Within RPA@r2SCAN, VB$_{3}$ in R-3m is found to have a formation energy of -0.47 eV per atom.

Within MS2, HfN in P-62m (-3% biaxial strain in the (0001) plane) (remark: doubtful: the average over energy may be far from the value at the Fermi level itself, and can even change the other way) is found to have a density of electronic states g(E) within roughly 0.2 eV on either side of the Fermi level of 0.481 states/eV per atom.